compound  space group  system  method  remark  result
intermetallic Mg5ZnIn2  C2/m, no. 12  Cd replacing In, sublattice concentration 1/8  r2SCAN  -  substitutional energy 0.05 eV
intermetallic PtNi3Al6  P3m1, no. 156  -  MACE-MPA-0 (machine-learned potential)  -  C44 83.11 GPa; νH 0.265; polycrystalline longitudinal sound velocity 6.428 km/s; vt (polycrystal) 3.635 km/s; Debye characteristic temperature from elastic data 493.7 K
scandium boride (ScB4)  P4/mbm, no. 127  Zr replacing Sc, sublattice concentration 1/8  r2SCAN+D3(BJ)-ATM  -  electronic density of states near the Fermi level (within about 0.4 eV) 0.126 states/eV per atom
intermetallic Ca5Au2  C2/c, no. 15  (001) surface plane, film thickness 7.6 Å  HSE12s  doubtful: it includes the strain energy of another functional's geometry  surface energy per unit area 0.60 J m⁻²
intermetallic MoRh4  I4/m, no. 87  (110) surface plane, film thickness 12.8 Å  optB86b-vdW  -  E_vac − EF 4.77 eV
copper aluminate  Fddd, no. 70  Ge replacing Cu, sublattice concentration 1/4  r2SCAN  doubtful: the cells may differ in a second way, such as a distortion that only some of them made, so their differences needn't come from the stated change  substitutional energy -1.94 eV
AlIn5N4As2  P3m1, no. 156  Sn replacing In (site 1 of 5), sublattice concentration 1/15  PBEsol  -  electronic density of states near the Fermi level (within about 0.4 eV) 0.206 states/eV per atom
intermetallic MnRuFeGa  R3m, no. 160  neutral Fe-on-Ga antisite defect, 32-atom supercell, referenced to the pure elements  PBEsol  doubtful  E_f 1.44 eV
intermetallic TaNb  Fd-3m, no. 227  Hf replacing Nb, sublattice concentration 1/16  SevenNet-0 (machine-learned potential)  -  substitutional energy 0.35 eV
intermetallic MgPt4Ni2Pd2  Imm2, no. 44  -  MACE-MPA-0 (machine-learned potential)  -  compression modulus 180 GPa
LaAg2Al3  P6/mmm  Zr substituting for La, 1 in 9  r2SCAN  -  unit cell dimension a 5.572 Å; lattice parameter c 4.385 Å; average nearest-neighbor distance at the 18-coordinate dopant site 3.417 Å; atomic volume change ΔΩ/Ω0 -0.969 %
CrRh2Te4  C2/m  (001) surface, 5.9 Å film  HISS  doubtful  E_vac − EF 5.08 eV